Computed values

compound; system; method; remark; result
the reaction Rh(acac)* + H* → Rh* + Hacac* on Al/Rh-terminated RhAl(110); Hacac: acetylacetone (enol), acac: acetylacetonate; r2SCAN+rVV10//rev-vdW-DF2; "the same calculation in rev-vdW-DF2 missed its lab check; a much lower path may exist; an earlier saddle may be higher"; activation energy E_a (reference: reactants adsorbed separately) 2.06 eV
surface reaction SiH4* + Cl* ⟶ SiH3* + HCl* on the W(110) slab; -; RPBE//rev-vdW-DF2; only an estimate, as no saddle converged; activation energy E_a (reference: reactants adsorbed separately) 1.99 eV
reaction Ru(EtCp)(dmpd)* + O* → Ru(cyclo[C(CH2CH2)CHCHCHCH])(dmpd)* + OH* on Ru(10-11); dmpd: 2,4-dimethylpentadienyl; optB88-vdW//rev-vdW-DF2; the same calculation in rev-vdW-DF2 missed its lab check; activation energy E_a (reference: reactants adsorbed separately) 1.58 eV
elementary step CH3OH* + Cl* ⟶ CH3O* + HCl* on Cl-precovered Ir(111) at 7.8 Cl per nm²; 1.03 nm² surface supercell; RPBE//rev-vdW-DF2; "the layer rearranges into a higher form than its reference, and a lower one may exist; the barrier may be too high, as the path starts above the reactants' lowest state; the search may have missed a lower arrangement of the layer"; "activation energy E_a (reference: reactants adsorbed separately) 1.04 eV; transition-state energy relative to the separately adsorbed products 0.53 eV"
the reaction TiCpCl2* + AlH3Cl* → TiHCpCl2* + AlH2Cl* on Al-terminated γ-TiAl(110); -; rev-vdW-DF2; "this method missed its lab check; a bond is so stretched that an adsorbate may be little more than its pieces; the barrier may be far too high, as the path may not begin at the reactant's lowest pose; further bonds break past the saddle"; activation energy E_a (reference: reactants adsorbed separately) 0.36 eV
conversion of surface-bound MoO2F2 and AlH3 into surface-bound AlH3F and MoO2F on Mo(110); -; RPBE//rev-vdW-DF2; "a much lower path may exist; DFT didn't follow the whole path; a reactant or product has no intact minimum"; activation energy E_a (reference: reactants adsorbed separately) 1.51 eV
the reaction CH3CH* + O* → CH2CH* + OH* on Pt(111); -; rev-vdW-DF2; this method missed its lab check; activation energy E_a (reference: reactants adsorbed separately) 1.09 eV
the reaction SiH4* + Cl* → SiH3* + HCl* on Si-terminated C54-TiSi2(111) precovered with 7.3 Cl per nm²; 1.36 nm² cell; r2SCAN+rVV10//rev-vdW-DF2; "the same calculation in rev-vdW-DF2 missed its lab check on clean surfaces' barriers; the surface itself rearranges; the layer rearranges into a lower form than its reference; an adsorbed state may be short-lived; the layer has a lower arrangement that the search missed; the layer rearranges into a higher form than its reference, and a lower one may exist; may include a further rebuilding of the surface; a lower path may have been missed"; "activation energy E_a (reference: reactants adsorbed separately) 1.66 eV; transition-state energy relative to the separately adsorbed products 1.11 eV"
surface reaction CH3N(CH3)CH2CHN(CH3)CH3* + O* ⟶ CH3N(CH3)CHCHN(CH3)CH3* + OH* on the Co(0001) slab; -; optB88-vdW//rev-vdW-DF2; the same calculation in rev-vdW-DF2 missed its lab check; activation energy E_a (reference: reactants adsorbed separately) 1.24 eV
hydrogen transfer step MeC(NiPr)2* + CH3CH2OH* → MeC(NiPr)(NHiPr)* + CH3CH2O* on Cu(111); HiPr-amd: N,N'-diisopropylacetamidine, iPr-amd: N,N'-diisopropylacetamidinate; optB88-vdW//rev-vdW-DF2; the same calculation in rev-vdW-DF2 missed its lab check; activation energy E_a (reference: reactants adsorbed separately) 0.07 eV
reaction Ti(N(CH3)2)3(Cp)* + H* → Ti(N(CH3)2)3* + CpH* on Al-terminated Al3Ti(110); -; r2SCAN+rVV10//rev-vdW-DF2; "the same calculation in rev-vdW-DF2 missed its lab check; may include the slab's own magnetism; only an estimate, as no saddle converged"; activation energy E_a (reference: reactants adsorbed separately) 1.65 eV
AlH3* + CoCl2* -> AlH3Cl* + CoCl* on Al/Co-terminated CoAl (110); -; r2SCAN+rVV10//rev-vdW-DF2; "the same calculation in rev-vdW-DF2 missed its lab check; the energy of spin polarization is rev-vdW-DF2's; the program warned about an electronic state; may be too high, as its change with spin is borrowed; only an estimate, as no saddle converged; the slab's lower magnetic state isn't used"; activation energy E_a (reference: reactants adsorbed separately) 0.17 eV
adsorbed RuHCl(CO)3 + adsorbed H → adsorbed RuCl(CO)3 + adsorbed H2 on Al-terminated RuAl(100); -; r2SCAN+rVV10//rev-vdW-DF2; the same calculation in rev-vdW-DF2 missed its lab check; activation energy E_a (reference: reactants adsorbed separately) 0.98 eV
the reaction TaBr5* + Al* → TaBr4* + AlBr* on Al-terminated Al3Ta(110); -; RPBE//rev-vdW-DF2; "the saddle has no imaginary mode on a rigid slab; a lower path, on which other bonds change too, may exist; further bonds break past the saddle"; activation energy E_a (reference: reactants adsorbed separately) 0.80 eV
elementary step NH3* + Cl* ⟶ NH2* + HCl* on Cl-precovered Rh(111) at 6.0 Cl per nm²; 1.01 nm² surface supercell; RPBE//rev-vdW-DF2; -; "activation energy E_a (reference: reactants adsorbed separately) 2.13 eV; transition-state energy relative to the separately adsorbed products 0.72 eV"
reaction Cu(hfac)(cod)* + H* → Cu(cod)* + Hhfac* on Al-terminated θ-CuAl2(001); Hhfac: hexafluoroacetylacetone (enol), cod: 1,5-cyclooctadiene, hfac: hexafluoroacetylacetonate; rev-vdW-DF2; "this method missed its lab check; a bond is so stretched that an adsorbate may be little more than its pieces; the barrier may be far too high, as the path may not begin at the reactant's lowest pose; only an estimate, as no saddle converged"; activation energy E_a (reference: reactants adsorbed separately) 0.75 eV
reaction NiCl2* + SiI3* → NiCl* + SiClI3* on Ni-terminated δ-Ni2Si(100) (axes b < a < c); -; RPBE//rev-vdW-DF2; "the path may rise further; only an estimate, as no saddle converged; further bonds break past the saddle"; activation energy E_a (reference: reactants adsorbed separately) 1.32 eV
the reaction Ta(NH2)I* + H* → Ta(NH2)* + HI* on N-terminated ε-TaN(10-11); -; rev-vdW-DF2; "this method missed its lab check; only an estimate, as no saddle converged; the top lies below the separated reactants or products"; activation energy E_a (reference: reactants adsorbed separately) 2.38 eV
surface reaction CH2CHC(O)CHCHCHC* + O* ⟶ CH2CHC(O)CHCCHC* + OH* on the Ni(111) slab; -; r2SCAN+rVV10//rev-vdW-DF2; "the same calculation in rev-vdW-DF2 missed its lab check; close to its periodic image, so may depend on the cell's size"; activation energy E_a (reference: reactants adsorbed separately) 1.45 eV
elementary step *Al(CH3CH(CH2)CH3) + *H → *Al + *CH3CH(CH3)CH3 on the Al/Sc termination of Al3Sc(111); -; optB88-vdW//rev-vdW-DF2; the same calculation in rev-vdW-DF2 missed its lab check; activation energy E_a (reference: reactants adsorbed separately) 2.04 eV
reaction Mo(N(CH3)2)2* + H* → Mo(N(CH3)2)* + HN(CH3)2* on Mo/N-terminated β-Mo2N(001); -; RPBE//rev-vdW-DF2; "the saddle is only one stage's, and another may be higher; DFT didn't follow the whole path"; activation energy E_a (reference: reactants adsorbed separately) 1.50 eV
the reaction Co(tmeda)Cl2* + Si* → Co(tmeda)Cl* + SiCl* on Co/Si-terminated CoSi(100) precovered with 14.1 Si per nm²; 1.56 nm² cell, tmeda: tetramethylethylenediamine; rev-vdW-DF2; "this method missed its lab check on clean surfaces' barriers; the surface itself rearranges; an adsorbed state may be short-lived"; activation energy E_a (reference: reactants adsorbed separately) 0.63 eV
reaction 2 NH2* → NH3* + NH* on Hf/N-terminated HfN(100); -; optB88-vdW//rev-vdW-DF2; "the same calculation in rev-vdW-DF2 missed its lab check; the program warned about an electronic state; the top lies below the separated reactants or products"; activation energy E_a (reference: reactants adsorbed separately) 0.75 eV